First-principles data

When a germanium substitutional on aluminum (Ge_Al) in 2H-AlN (charge 0, spin 1/2, about Cs symmetry, nucleus: N with 3 Al at 1.86 to 1.90 Å and 1 Ge at 1.99 Å, 1.99 Å from the atom with the most spin, mean of 2 alike) is calculated with HSE06 (remark: this charge is never the stable one), the principal ¹⁴N hyperfine value (smallest in size) is 73.7 MHz, the principal ¹⁴N hyperfine value (middle in size) is 73.8 MHz, the principal ¹⁴N hyperfine value (largest in size) is 93.9 MHz and the core-polarization part of the isotropic ¹⁴N hyperfine coupling is -5.43 MHz.

When a nitrogen interstitial (Nᵢ) in low quartz (O₂Si) (charge -2, spin 1/2, about C1 symmetry, nucleus: N with 2 Si at 1.73 to 1.76 Å, part of the defect and with the most spin) is calculated with HSE06 (remark: this charge is never the stable one), the principal ¹⁴N hyperfine value (smallest in size) is -16.1 MHz, the principal ¹⁴N hyperfine value (middle in size) is -17.2 MHz, the principal ¹⁴N hyperfine value (largest in size) is 87.5 MHz and the core-polarization part of the isotropic ¹⁴N hyperfine coupling is -35.0 MHz.

We ran HSE06 on the vacancy-oxygen pair (V_N–O_N) in β-N₄Si₃ in P6₃/m, hexagonal (charge -1, spin 1/2, on the N site with 3 Si at a mean 1.73 Å and the N site with 3 Si at a mean 1.74 Å, about Cs symmetry, nucleus: N with 3 Si at 1.72 to 1.90 Å, 1.9 Å from the atom with the most spin, mean of 2 alike) and found that its principal ¹⁴N hyperfine value (smallest in size) is 2.15 MHz, its principal ¹⁴N hyperfine value (middle in size) is 2.42 MHz, its principal ¹⁴N hyperfine value (largest in size) is 7.69 MHz and its core-polarization part of the isotropic ¹⁴N hyperfine coupling is -1.50 MHz.

We ran HSE06 on B on Ga's site next to a vacancy of Ga in wurtzite GaN in P63mc (charge 0, spin 3/2, about C1 symmetry, nucleus: N with 1 B at 1.60 Å and 2 Ga at 1.99 to 2.00 Å, with the most spin) and found that its principal ¹⁴N hyperfine value (smallest in size) is -0.80 MHz, its principal ¹⁴N hyperfine value (middle in size) is -1.17 MHz, its principal ¹⁴N hyperfine value (largest in size) is 37.9 MHz and its core-polarization part of the isotropic ¹⁴N hyperfine coupling is -13.3 MHz.

When the vacancy-vacancy pair (V_Si–V_O) in sinoite (N₂OSi₂) (charge 0, spin 1, about C1 symmetry, nucleus: N with 2 Si at 1.65 to 1.66 Å, 3.04 Å from the atom with the most spin) is calculated with HSE06 (remark: the ground state is unsure), the principal ¹⁴N hyperfine value (smallest in size) is 22.4 MHz, the principal ¹⁴N hyperfine value (middle in size) is 22.5 MHz, the principal ¹⁴N hyperfine value (largest in size) is 36.9 MHz and the core-polarization part of the isotropic ¹⁴N hyperfine coupling is -4.52 MHz.

When the hydrogen-nitrogen pair (Hᵢ–N_O) in hafnon (HfO₄Si) (charge -1, spin 1/2, about C1 symmetry, nucleus: N with 1 H at 1.03 Å, 1 Si at 1.70 Å and 2 Hf at 2.18 to 2.28 Å, part of the defect, 3.86 Å from the atom with the most spin) is calculated with HSE06 (remark: this charge is never the stable one), the principal ¹⁴N hyperfine value (smallest in size) is 0.00 MHz, the principal ¹⁴N hyperfine value (middle in size) is -0.24 MHz, the principal ¹⁴N hyperfine value (largest in size) is -0.26 MHz and the core-polarization part of the isotropic ¹⁴N hyperfine coupling is 0.03 MHz.

When Cu on Zn's site next to N on O's site in wurtzite ZnO in P63mc (charge +2, spin 1, about Cs symmetry, nucleus: N with 1 O at 1.36 Å, 1 Cu at 1.87 Å and 1 Zn at 2.13 Å, part of the defect and with the most spin) is calculated with HSE06, the principal ¹⁴N hyperfine value (smallest in size) is 4.34 MHz, the principal ¹⁴N hyperfine value (middle in size) is 29.0 MHz, the principal ¹⁴N hyperfine value (largest in size) is 65.3 MHz and the core-polarization part of the isotropic ¹⁴N hyperfine coupling is -27.4 MHz.